Simulation summary

Within PBEsol, BaRaCaSeO6 (F-43m, No. 216) is found to have an E_form of -2.3 eV/atom.

Within r2SCAN, Cs2SrMnI4Br2 (I4/mmm) is found to have an E_form of -1.8 eV/atom.

CaAgZn2 (R-3m) was studied in PBEsol, where its E_form equals -0.2 eV/atom.

GeV2C2Sn (P3m1, No. 156) was studied in LDA (remark: doubtful: it includes the strain energy of another functional's geometry), where its E_form equals 0.8 eV/atom.

Within HSE06, Al6P2AsSb3 (P3m1, No. 156) is found to have an E_form of -0.4 eV/atom.

Within RPA@r2SCAN, LaPtZn (P-6m2, No. 187) is found to have an E_form of -0.8 eV/atom.

KNaO (P4/nmm) was studied in HSE06, where its E_form equals -1.1 eV/atom.

KN3 (R-3m, No. 166) was studied in RPA@r2SCAN, where its E_form equals 0.0 eV/atom. Experimentally, KN3 (I4/mcm) has a formation enthalpy of -0.33 kcal/mol.

Within PBEsol, SnO2 (Pbca) is found to have an E_form of -1.6 eV/atom. When SnO2 (cassiterite, P42/mnm) is measured, the formation enthalpy is -581 kJ/mol (298 K).

Within PBEsol, RbBiS2 (R-3m) is found to have an E_form of -0.8 eV/atom.

Within PBEsol, HfRhCuSn (F-43m, No. 216) is found to have an E_form of -0.5 eV/atom.

Within PBEsol, BiSb3O2Se4 (Cm) is found to have an E_form of -0.6 eV/atom.

Ca3NbO4 (P2/c, No. 13) was studied in TM (remark: doubtful: it includes the strain energy of another functional's geometry), where its E_form equals -2.6 eV/atom.

Within optB86b-vdW, MgPb2Sn2S5 (R3m, No. 160) (remark: doubtful: it includes the strain energy of another functional's geometry) is found to have an E_form of -0.8 eV/atom.

Sc2SnSb (R-3m, No. 166) was studied in PBEsol, where its E_form equals -0.7 eV/atom.

Within vdW-DF-C09, MoAs2 (C2/m) (started as C2/m) (remark: doubtful: it includes the strain energy of another functional's geometry) is found to have an E_form of -0.2 eV/atom.